Calculated properties

rocksalt MgO, C-for-O substitution, charge +3, spin 1/2, about Cs symmetry, nucleus: Mg with 5 O at 1.88 to 2.32 Å and 1 C at 1.97 Å, 1.97 Å from the atom with the most spin | hybrid DFT (HSE06) (remark: this charge is never the stable one; the isotropic part lacks core polarization) | principal value of A(²⁵Mg) with the lowest magnitude: -24.8 MHz | intermediate-magnitude principal value of the ²⁵Mg hyperfine tensor: -24.8 MHz | largest-magnitude principal value of the ²⁵Mg hyperfine tensor: -34.9 MHz